Calculated properties

When ReSe4Sn in No. 12 is calculated with DFT (r2SCAN), the density of states within about 0.2 eV of the Fermi level is 0.415 states/eV per atom, the spin polarisation near the Fermi level is 36.25 % and the largest spin moment on one atom is 1.867 μB.
We ran DFT (r2SCAN) on Li7Cu in Pmmm and found that its density of states within about 0.2 eV of the Fermi level is 0.381 states/eV per atom and its energy relative to the Cmmm structure is 7.37 meV/atom.
We ran DFT-PBEsol on Fe2NiPZn in No. 123 (remark: not the ground state) and found that its density of states within about 0.2 eV of the Fermi level is 0.826 states/eV per atom, its spin polarisation near the Fermi level is -51.45 %, its elastic constant C11 is 322.0 GPa, its elastic constant C12 is 15.02 GPa, its elastic constant C13 is 30.61 GPa and its elastic constant C33 is 341.6 GPa.
We ran hybrid DFT (HSE06) on Fe2Te in No. 63 (same cell size and shape as Ni2Te) and found that its density of states within about 0.2 eV of the Fermi level is 0.316 states/eV per atom, its spin polarisation near the Fermi level is 9.42 % and its largest spin moment on one atom is 3.069 μB.
We ran DFT (r2SCAN) on TlY3 in No. 221 (-1.5% equibiaxial strain in (111)) and found that its density of states within about 0.2 eV of the Fermi level is 1.450 states/eV per atom, its mean Fermi velocity is 2.301 10⁵ m/s, its energy relative to the unstrained cell is 3.937 meV/atom and its mean in-plane stress, positive in tension is -1.536 GPa.
We ran mBEEF on Zr4TiS5 in C2/m and found that its density of states within about 0.2 eV of the Fermi level is 0.526 states/eV per atom.
When Al3Mo2 in No. 139 is calculated with AM05, the density of states within about 0.2 eV of the Fermi level is 0.516 states/eV per atom.
When GeSc2Te in No. 156 is calculated with DFT-PBEsol, the density of states within about 0.2 eV of the Fermi level is 0.515 states/eV per atom.
We ran DFT-PBEsol on As2In4NSb in No. 160 (under uniaxial strain of -2% in the [0001] direction) and found that its density of states within about 0.2 eV of the Fermi level is 0.121 states/eV per atom, its energy relative to the unstrained cell is 3.347 meV/atom and its uniaxial stress, positive in tension is -1.913 GPa.
We ran DFT-PBEsol on Ag5CuSn2 in No. 6 (under uniaxial strain of -1.5% in the [001] direction) and found that its density of states within about 0.2 eV of the Fermi level is 0.264 states/eV per atom.
When PSeV in No. 71 (biaxially strained by +2.25% in the (001) plane, cell otherwise fixed) is calculated with DFT (r2SCAN), the density of states within about 0.2 eV of the Fermi level is 0.348 states/eV per atom, the spin polarisation near the Fermi level is 59.93 %, the largest spin moment on one atom is 0.998 μB, the energy relative to the unstrained cell is 12.06 meV/atom and the mean in-plane stress, positive in tension is 5.487 GPa.
We ran hybrid DFT (HSE06) on AlV2 in No. 63 and found that its density of states within about 0.2 eV of the Fermi level is 0.557 states/eV per atom.
When AgBiNi3Pb2 in No. 8 is calculated with DFT-PBEsol, the density of states within about 0.2 eV of the Fermi level is 0.594 states/eV per atom.
When CuO6Sr2W in No. 87 (-1.5% equibiaxial strain in (100)) is calculated with DFT (r2SCAN), the density of states within about 0.2 eV of the Fermi level is 0.294 states/eV per atom, the energy relative to the unstrained cell is 4.758 meV/atom and the mean in-plane stress, positive in tension is -3.865 GPa.
We ran DFT (r2SCAN) on Nb in No. 229 (biaxially strained by +1.6% in the (110) plane, cell otherwise fixed) and found that its density of states within about 0.2 eV of the Fermi level is 1.526 states/eV per atom, its mean Fermi velocity is 5.568 10⁵ m/s, its energy relative to the unstrained cell is 9.028 meV/atom and its mean in-plane stress, positive in tension is 5.529 GPa.
We ran r2SCAN+D3(BJ) on La4PS2Ti in No. 10 and found that its density of states within about 0.2 eV of the Fermi level is 0.646 states/eV per atom, its spin polarisation near the Fermi level is 7.86 % and its largest spin moment on one atom is 2.151 μB.
We ran r2SCAN+rVV10 on Se2Ti in No. 166 (remark: doubtful: the average over energy may be far from the value at the Fermi level itself, and can even change the other way) and found that its density of states within about 0.2 eV of the Fermi level is 0.222 states/eV per atom.
When HfRuSi in No. 189 is calculated with hybrid DFT (HSE06), the density of states within about 0.2 eV of the Fermi level is 0.278 states/eV per atom.
We ran DFT (r2SCAN) on AsBNbO in No. 129 and found that its density of states within about 0.2 eV of the Fermi level is 0.453 states/eV per atom.
We ran DFT-PBEsol on CGaV2 MAX phase (under uniaxial strain of -1% in the [1-100] direction) and found that its density of states within about 0.2 eV of the Fermi level is 0.561 states/eV per atom, its energy relative to the unstrained cell is 1.142 meV/atom and its uniaxial stress, positive in tension is -3.135 GPa.
When C2Si2U3 in No. 139 is calculated with optB88-vdW, the density of states within about 0.2 eV of the Fermi level is 1.520 states/eV per atom, the spin polarisation near the Fermi level is 55.50 % and the largest spin moment on one atom is 1.501 μB.
When RuSn5U in No. 123 is calculated with DFT (r2SCAN), the density of states within about 0.2 eV of the Fermi level is 0.666 states/eV per atom, the spin polarisation near the Fermi level is 43.80 % and the largest spin moment on one atom is 2.485 μB.
We ran SCAN on In4NPSb2 in R3m (+3% biaxial strain in the (0001) plane) and found that its density of states within about 0.2 eV of the Fermi level is 0.122 states/eV per atom.
When MnFe2Ni in P4/mmm (+0.8% biaxial strain in the (001) plane) is calculated with vdW-DF-cx (remark: doubtful), the density of states within about 0.2 eV of the Fermi level is 1.097 states/eV per atom, the mean Fermi velocity is 3.009 10⁵ m/s, the spin polarisation near the Fermi level is 9.75 % and the largest spin moment on one atom is 1.826 μB.